Calculated properties

Mo$_2$FeBaO$_8$ (C2/m, monoclinic) by r2SCAN+U shifted to the HSE06 gap → refractive index at 589 nm at 13° to the c axis 2.04, n (E ∥ b, λ = 589 nm) 2.06, real part of the refractive index at 589 nm with the electric field 13° off the a axis 2.10
Bi$_2$LaLi$_3$ (P-3m1, trigonal) by r2SCAN shifted to the HSE06 gap → ordinary refractive index at 589 nm 4.14, RI at 589 nm (along c) 3.70
VYO$_3$ (Imma, orthorhombic) by r2SCAN+U shifted to the HSE06 gap → a-axis refractive index at 589 nm 2.44, n (E ∥ b, λ = 589 nm) 2.10, RI at 589 nm (along c) 2.50
Ba$_6$AsP$_2$N (P2$_1$/c, monoclinic) by r2SCAN+rVV10 shifted to the HSE06 gap → a-axis refractive index at 589 nm 3.47, index of refraction at 589 nm for light polarized perpendicular to the ab-plane 3.51, n (E ∥ b, λ = 589 nm) 3.75
RbMgAlH6 (Imma) by r2SCAN shifted to the HSE06 gap → a-axis refractive index at 589 nm 1.85, n (E ∥ b, λ = 589 nm) 1.84, RI at 589 nm (along c) 1.84
MnBiKBr$_6$ (P-31c, trigonal) by r2SCAN+U+rVV10 shifted to the HSE06 gap → ordinary refractive index at 589 nm 2.08, RI at 589 nm (along c) 2.01
BaAl2Se4 (I422) by r2SCAN+rVV10 shifted to the HSE06 gap → ordinary refractive index at 589 nm 2.28, RI at 589 nm (along c) 2.37
Ca$_4$LaO$_{10}$B$_3$ (Cm, monoclinic) by r2SCAN shifted to the HSE06 gap → refractive index at 589 nm at 15° to the c axis 1.72, n (E ∥ b, λ = 589 nm) 1.73, real part of the refractive index at 589 nm with the electric field 27° off the a axis 1.75
ZrGeTe3Se (Cmc21) by r2SCAN+rVV10 shifted to the HSE06 gap → a-axis refractive index at 589 nm 3.66, n (E ∥ b, λ = 589 nm) 3.66, RI at 589 nm (along c) 4.64
Mo$_2$PuNaO$_8$ (I-4, tetragonal) by r2SCAN shifted to the HSE06 gap → ordinary refractive index at 589 nm 2.30, RI at 589 nm (along c) 2.23
Ga$_2$TeS$_2$ (Cc, monoclinic) by r2SCAN+rVV10 shifted to the HSE06 gap → real part of the refractive index at 589 nm with the electric field 18° off the a axis 2.78, n (E ∥ b, λ = 589 nm) 2.81, refractive index at 589 nm at 47° to the c axis 2.86
C$_{16}$H$_{12}$FNO$_3$ (P-1, triclinic) by r2SCAN+rVV10 shifted to the HSE06 gap → refractive index at 589 nm at 20° to the c axis 1.73, real part of the refractive index at 589 nm with the electric field 25° off the b axis 1.78, real part of the refractive index at 589 nm with the electric field 29° off the a axis 1.98